Computed values

rSCAN run on Mn2CoPd [No. 187] (remark: not the ground state) finished: density of states within about 0.2 eV of the Fermi energy = 0.346 states/eV per atom, mean Fermi speed = 6.131 10⁵ m/s, spin polarisation of the electronic states near the Fermi level = -9.74 %, largest single-site spin moment (m_max) = 3.801 μB
LDA run on Ta3Nb2Ru5 [No. 123], -3% biaxial strain in the (110) plane finished: density of states within about 0.2 eV of the Fermi energy = 1.025 states/eV per atom
rSCAN run on MgZrSb2 [R-3m] finished: density of states within about 0.2 eV of the Fermi energy = 0.291 states/eV per atom, mean Fermi speed = 5.947 10⁵ m/s
PBE+D4 run on Na2CuSbO4 [No. 187] finished: density of states within about 0.2 eV of the Fermi energy = 0.243 states/eV per atom
r2SCAN run on TaMoSe4, sheet finished: density of states within about 0.2 eV of the Fermi energy = 0.536 states/eV per atom
PBEsol run on Nb4CN3 [No. 221], on the lattice of Hf4CN3 finished: density of states within about 0.2 eV of the Fermi energy = 0.528 states/eV per atom
LDA run on Hf2TaS5Se [No. 8], +1.5% biaxial strain in the (001) plane finished: density of states within about 0.2 eV of the Fermi energy = 0.310 states/eV per atom
LDA run on LaZrBr2 [R3m], +0.5% biaxial strain in the (0001) plane (remark: doubtful: the average over energy may be far from the value at the Fermi level itself, and can even change the other way) finished: density of states within about 0.2 eV of the Fermi energy = 1.125 states/eV per atom